First-principles data

formula & case & method & remark & C_Q(¹⁷O) [MHz] \\
\hline
a-InGaZnO$_4$ (cooling rate 270 K/ps) & O atom (bonded to 1 In, 1 Ga and 1 Zn; 3.54 Å from the defect) at an O vacancy holding one H (charge +1; as H on metal; the missing O was bonded to 2 In, 1 Ga and 1 Zn; nearest metals Ga at 1.8 Å, Zn at 2.2 Å, In at 2.6 Å, In at 2.8 Å and Ga at 3.3 Å) & LAK on r2SCAN geometries & such values missed their lab check; a learned potential made the glass & 4.84 \\